Computed values

[PBE+D3] ordered Mg0.5Cd0.5Se(11-20) surface (space group P3m1), 8.6 Å thick film: ionization energy = 6.05 eV
[vdW-DF-cx] ordered Zr0.5Ti0.5Se0.5S2.5 (space group Pm), two-dimensional structure, 2 ML (remark: doubtful): ionization energy = 5.81 eV
[HSE06] ordered Ge0.5Si0.5O2(010) surface (space group Cmmm), 12.3 Å thick film: ionization energy = 8.97 eV
[HSE06@PBE] B-tantala(001) surface, 8.0 Å thick film: ionization energy = 9.49 eV